Calculated properties

Calculations on an atomically thin sheet of ScInNb2S4Se4 with PW91 yield an electron work function of 5.6 eV.

With GLLB-SC, we obtain for an atomically thin sheet of tin(II) oxide a calculated Eg of 4.0 eV.

With PBEsol, we obtain for 4H-carborundum (No. 186) (uniaxially strained by -2% along [0001]) a lattice constant a of 3.084 angstrom, a length of lattice vector c of 9.875 angstrom, a mass density of 3.274 g/cm3, a mean nearest-neighbor separation of 1.867 angstrom, a shortest Si nearest-neighbour distance of 1.865 angstrom and a first-shell Si bond distance (max.) of 1.881 angstrom. In experiments on unstrained SiC (4H, P63mc), a = 3.08 Å (may contain about 1 at% Al, X-ray diffraction) and the density is 3.16 g/cm³.

With PBEsol, we obtain for orthorhombic Ca2HfSnO6 (No. 25) a ΔHf of -2.8 eV per atom.